HSE06 gives the (100) face of TbNi2B2C [No. 139] (slab thickness = 7.0 Å) a DOS near E_F (about ±0.2 eV) of 0.309 states/eV per atom, a spin polarisation near the Fermi level of 2.92 % and a largest single-site spin moment (m_max) of 5.982 Bohr magnetons.

r2SCAN+SOC predicts that the (110) face of YNb2Ru3 [No. 123] (slab thickness = 4.4 Å) has a DOS near E_F (about ±0.2 eV) of 0.694 states/eV per atom.

r2SCAN+SOC gives the (101) face of AgCu5Zn4 [No. 123] (slab thickness = 11.4 Å) (remark: doubtful: the k-mesh, or the interpolation on it, may be too coarse) a DOS near E_F (about ±0.2 eV) of 0.245 states/eV per atom.

r2SCAN predicts that Sc2SiS [No. 166] has a DOS near E_F (about ±0.2 eV) of 0.263 states/eV per atom and a Fermi-surface average of v_F of 4.877 10⁵ m/s.

PBEsol gives the (001) face of V4CuTe8 [No. 216] (slab thickness = 10.7 Å) a DOS near E_F (about ±0.2 eV) of 0.605 states/eV per atom, a spin polarisation near the Fermi level of 37.69 % and a largest single-site spin moment (m_max) of 1.581 Bohr magnetons.

r2SCAN predicts that the (10-10) face of Mg2FeGa3 [No. 194] (slab thickness = 4.5 Å) has a DOS near E_F (about ±0.2 eV) of 0.373 states/eV per atom and a largest single-site spin moment (m_max) of 2.792 Bohr magnetons.

LDA gives the (110) face of La3GaO [No. 123] (slab thickness = 10.7 Å) a DOS near E_F (about ±0.2 eV) of 0.990 states/eV per atom.

LDA predicts that the (100) face of PdAl3 [No. 62] (slab thickness = 13.4 Å) (remark: doubtful) has a DOS near E_F (about ±0.2 eV) of 0.347 states/eV per atom.

PBEsol predicts that the (110) surface of GdHg [Pm-3m] (10.4 Å film) has a DOS near E_F (about ±0.2 eV) of 1.764 states/eV per atom, a spin polarisation near the Fermi level of -19.01 % and a largest single-site spin moment (m_max) of 7.169 Bohr magnetons.

r2SCAN+rVV10+SOC predicts that HfNiSi3 [No. 65] has a DOS near E_F (about ±0.2 eV) of 0.188 states/eV per atom.

r2SCAN predicts that NbW4Mo [No. 35] has a DOS near E_F (about ±0.2 eV) of 0.411 states/eV per atom.

r2SCAN predicts that the (110) face of Ti4WRu3 [No. 123] (slab thickness = 4.3 Å) has a DOS near E_F (about ±0.2 eV) of 0.882 states/eV per atom.